formula; symmetry; case; functional; density of states N(E) averaged over approximately EF ± 0.2 eV [states/eV per atom]; mean Fermi speed [10⁵ m/s]
Fe2SSe; P-6m2; at 4 GPa; PBE+D2; 0.922; 2.763